ZrSi4CGe4 (space group Imm2, no. 44) by MACE-MPA-0 (machine-learned potential) -> softest optical mode frequency at q = 0 (negative if unstable) 32.98 cm^-1
W2TeO9 (space group Cmmm, no. 65), shear strain of +3% between the [001] and [010] directions by PBE (remark: doubtful) -> harmonic average of the effective mass of holes over crystal directions 1.709 m₀
Ga2In2N3As (space group Pm, no. 6), -0.75% strain applied along the [100] axis by GFN1-xTB (tight binding) -> atomic volume 16.9 Å³/atom
Pt3TiSSe7 (space group P3m1, no. 156), -1.2% (11-20) biaxial strain by PBE+D3(BJ) -> cell length a 3.670 Å, unit cell dimension c 20.16 Å, crystallographic density Dx 8.522 g/cm3, average nearest-neighbor distance 2.499 Å, minimum first-shell coordination distance d_min of Ti 2.457 Å, longest Ti–neighbour distance in the first coordination sphere 2.619 Å
lanthanum cobalt aluminum oxide La2CoAlO6 (space group P4/mmm, no. 123) by PBE (remark: doubtful: the k-mesh, or the interpolation on it, may be too coarse) -> spin polarization near the Fermi level -30.30 %, highest spin moment of any atom 0.201 μB
indium aluminum phosphide In3Al2P5 (space group R3m, no. 160), +1.6% strain applied along the [0001] axis by PBEsol -> atomic volume 23.5 Å³/atom
lithium silver tantalum oxide LiAgTa2O6 (space group R3, no. 146), -0.5% (0001) biaxial strain by MACE-MPA-0 (machine-learned potential) -> elastic strain energy 0.430 meV per atom, direction-averaged in-plane stress σip (positive for tension) -1.176 GPa
NbVCSi (space group R3m, no. 160) by MACE-MPA-0 (machine-learned potential) -> formation enthalpy -0.47 eV per atom
zinc cadmium tin oxide ZnCdSnO3 (space group P4mm, no. 99) by LDA (remark: doubtful: it includes the strain energy of another functional's geometry) -> formation enthalpy -1.05 eV per atom
Pb3S2Se (space group P-3m1, no. 164) by LDA -> cell length a 4.185 Å, unit cell dimension c 10.24 Å, crystallographic density Dx 8.174 g/cm3, average nearest-neighbor distance 2.945 Å, minimum first-shell coordination distance d_min of S 2.932 Å, longest S–neighbour distance in the first coordination sphere 2.934 Å
PbCaFe2O6 (space group P4/mmm) by PBE -> formation enthalpy -1.54 eV per atom
gallium arsenide GaAs (space group P6_3/mmc, no. 194) by PET-OMat-S (machine-learned potential) -> isotropic shear modulus μ (Hill approximation) 11.59 GPa, polycrystalline Young's modulus (Hill) 33.05 GPa, total energy per atom referenced to the wurtzite (B4) structure 328.2 meV per atom, Hill-averaged Poisson ratio 0.425, vL (polycrystal) 3.827 km/s, transverse elastic wave velocity in the polycrystal 1.378 km/s [experimental value: GaAs (F-43m): Young's modulus = 116 GPa, Poisson's ratio = 0.24, longitudinal speed of sound = 5.24 km/s, transverse speed of sound = 3.35 km/s (300 K); GaAs (phase not stated): shear modulus = 46.6 GPa (isotropic average)]
tungsten tantalum selenide WTaSe4 (space group P-3m1, no. 164), keeping the WTaS4 lattice by rVV10 -> bulk modulus B0 103 GPa
Ti4SiAl3 (space group Cmmm, no. 65) by r2SCAN -> atomic volume 15.5 Å³/atom
yttrium indium phosphide YInP2 (space group P4/mmm, no. 123) by SevenNet-l3i5 (machine-learned potential) -> softest optical mode frequency at q = 0 (negative if unstable) 20.32 cm^-1
AgAuS (space group Pnma) by PBEsol -> atomic volume 19.9 Å³/atom